{"compound": "reaction NbF5(NH3)(g) + e⁻ → NbF5⁻(g) + NH3(g)", "method": "ωB97M-V//ωB97X-D3(BJ)", "remark": "not checked against measurements", "thermochemical threshold energy at 0 K [eV]": -0.77}
{"compound": "TaH3Cp2 adsorbed on Si-terminated TaSi2(10-12)", "method": "rev-vdW-DF2", "zero-point energy change on adsorption [eV]": -0.01, "net Bader charge on the adsorbate [e]": 0.05, "work function change on adsorption (one adsorbate per 2.04 nm²) [eV]": -1.44, "highest harmonic wavenumber of the adsorbate [cm-1]": 3163}
{"compound": "amorphous 1:1:4 indium-gallium-zinc oxide", "system": "O atom (bonded to 3 Zn; 3.01 Å from the defect) at an O vacancy holding two H (charge 0; as two H on metals; the missing O was bonded to 4 Zn; nearest metals Zn at 1.9 Å, Zn at 2.0 Å, Zn at 2.1 Å, Zn at 2.1 Å and Zn at 3.7 Å)", "method": "r²SCAN", "remark": "such values missed their lab check; a learned potential made the glass; includes a lasting rearrangement of the glass", "quadrupole coupling C_Q of ¹⁷O [MHz]": -3.44, "field-gradient asymmetry η": 0.68}
{"compound": "SiOCH, modeled as methylated amorphous SiO2 with 2.8 Si-CH3 and 1.4 OH per nm²", "system": "reaction [C4H9O3P]H* + MoCl5 → [C4H9O3P]MoCl4* + HCl at a full inhibitor layer of butylphosphonic acid (bound by BuPO3H2 + OH* → PC4H10O3* + H2O; 0.7 per nm²), 1.45 nm² supercell", "method": "r2SCAN+rVV10", "remark": "one patch of a glass that a learned potential made; the slab may have a lower form", "reacting H-Cl distance at the transition state [Å]": 1.39, "reacting Mo-O distance at the transition state [Å]": 1.98, "reacting O-H distance at the transition state [Å]": 1.42, "reacting Mo-Cl distance at the transition state [Å]": 3.82}
{"compound": "tetragonal (P42/nmc) Hf0.5Zr0.5O2 with Ge on 6.25% of the cation sites", "system": "stress-free, one quasi-random Hf15Zr15Ge2O64 cell", "method": "HSE06", "remark": "the same calculation in r2SCAN+rVV10 missed its lab check; the tetragonal cell is distorted, and is tetragonal only on average; the cell is held, and may deform if free; functionals disagree widely", "mean static permittivity (at fixed strain)": 67.3, "lowest principal static permittivity (at fixed strain)": 19.0, "middle principal static permittivity (at fixed strain)": 53.0, "highest principal static permittivity (at fixed strain)": 129.8}
{"compound": "Si(100)(2×1)-H, one H atop each dimer atom", "system": "etch step (*Si)2(*SiH)SiH + H(g) → (*Si)2SiH2 + *SiH (H• breaking the Si-Si dimer bond; doped with As; As in place of a subsurface Si, two bonds from the site), 1.18 nm² surface cell", "method": "RPBE//r2SCAN+rVV10", "remark": "not checked against measurements", "reaction energy (from the separated reactants to the product) [eV]": -1.75, "reaction energy (from the separated reactants to the product, at the best site found) [eV]": -1.84}
{"compound": "initially bare Si0.5Ge0.5(100), with buckled dimers (p(2×2)), after adsorbing 6.5 HCl per nm²", "system": "removal of one surface atom as GeCl4(g), 1.23 nm² surface cell", "method": "rev-vdW-DF2//r2SCAN+rVV10", "remark": "not checked against measurements; a rebuilt layer, which a real surface needn't reach; an upper bound; one random arrangement of the alloy", "removal energy (at the easiest site found, with any ligands taken from the surface) [eV]": 4.48}
{"compound": "Si-doped monoclinic ZrO2 (P21/c) with 6.25% of cation sites substituted", "system": "fully relaxed, single Zr30Si2O64 SQS", "method": "PBEsol", "remark": "not checked against measurements", "shortest edge of the pseudocubic cell [Å]": 5.142, "middle edge of the pseudocubic cell [Å]": 5.159, "longest edge of the pseudocubic cell [Å]": 5.345}
{"compound": "bilayer of MoSSe (Se-Mo-S from the bottom) on WSe2 sliding from AbA BaB to AbA CbC stacking", "system": "site order bottom to top, uppercase = anion, coherently strained layers", "method": "LDA", "remark": "not checked against measurements", "lattice constant [Å]": 3.216, "change in the electrostatic potential step (vacuum above minus below) [mV]": 14.8, "switchable 2D polarization (half the magnitude of the change in the vertical dipole per area) [pC/m]": 0.066, "sliding barrier (out of AbA BaB stacking) [meV per unit cell]": 40.50, "sliding barrier per area (out of AbA BaB stacking) [meV/Å²]": 4.521, "sliding barrier (out of AbA CbC stacking) [meV per unit cell]": 1.27}
{"compound": "breakdown of HCOOH already adsorbed on ruthenium (10-11) into HCO* and OH*", "method": "harmonic transition-state theory on r2SCAN+rVV10//rev-vdW-DF2", "remark": "the same calculation in rev-vdW-DF2 missed its lab check on barriers", "log10 of the forward rate constant in s⁻¹ (200 °C)": 10.6, "log10 of the forward rate constant in s⁻¹ (300 °C)": 11.2, "log10 of the forward rate constant in s⁻¹ (400 °C)": 11.5, "log10 of the backward rate constant in s⁻¹ (300 °C, per site at unit coverages)": -0.5, "log10 of the reaction probability per collision from the gas (300 °C)": 0.0}
{"compound": "amorphous phase of InGaZnO4 (270 K/ps quench)", "system": "O atom (bonded to 3 In and 1 Zn; 3.07 Å from the defect) at an O vacancy (charge 0; the missing O was bonded to 2 In, 1 Ga and 1 Zn; nearest metals Ga at 1.6 Å, In at 1.9 Å, Zn at 2.0 Å, In at 2.3 Å and In at 3.6 Å)", "method": "HSE06 on r2SCAN geometries", "remark": "such values missed their lab check; a learned potential made the glass", "quadrupole coupling C_Q of ¹⁷O [MHz]": 3.66}
{"compound": "reaction chain-C6* → 2 CCC* on Si-terminated C54-TiSi2(111)", "system": "chain-C6: a chain of bare carbon atoms", "method": "RPBE//rev-vdW-DF2", "remark": "not checked against measurements; the surface itself rearranges", "reaction energy (each species adsorbed separately) [eV]": 0.34}
{"compound": "bixbyite In2O3", "system": "Cr-for-In substitution, charge 0, spin 3/2, on the In site with 6 O at a mean 2.18 Å, about S6 symmetry, nucleus: Cr with 6 O at 2.05 Å, part of the defect and with the most spin", "method": "r2SCAN on HSE06 geometries", "remark": "transition-metal guests' couplings missed their lab check; the orbital term is left out, and may be large; in a test radical the isotropic part was over 25% off the all-electron value", "isotropic ⁵³Cr hyperfine coupling a [MHz]": 26.7, "axial ⁵³Cr hyperfine coupling b (A∥ = a + 2b) [MHz]": -1.25}
{"compound": "Al(C2H5)Cl2* fragmentation step giving AlCl2* + C2H5* on a θ-CuAl2(001) slab terminated by Al", "method": "harmonic transition-state theory on rev-vdW-DF2", "remark": "this method missed its lab check on barriers", "log10 of the forward rate constant in s⁻¹ (200 °C)": 5.3, "log10 of the forward rate constant in s⁻¹ (300 °C)": 6.5, "log10 of the forward rate constant in s⁻¹ (400 °C)": 7.3, "log10 of the backward rate constant in s⁻¹ (300 °C, per site at unit coverages)": 7.7, "log10 of the reaction probability per collision from the gas (300 °C)": 0.0}
{"compound": "monoclinic HfO2", "space_group": "P21/c", "system": "interstitial C, net spin 1 μB at charge -3 and 0 μB at charge -4, in a metastable form at charge -4", "method": "r²SCAN", "remark": "one charge is never the lowest (negative U); the same atoms are lower as another defect; such energies were too low in their lab check", "vertical photoionization energy (electron release from charge -4) [eV]": 2.34}
{"compound": "Se interstitial embedded within the layer of free-standing monolayer InSe", "method": "rev-vdW-DF2", "remark": "its spin or shape changed in this method; such values missed their lab check", "transition level above valence band (+1/0) [eV]": -0.21, "transition level below conduction band (+1/0) [eV]": 1.67, "transition level relative to the vacuum level (+1/0) [eV]": -6.37}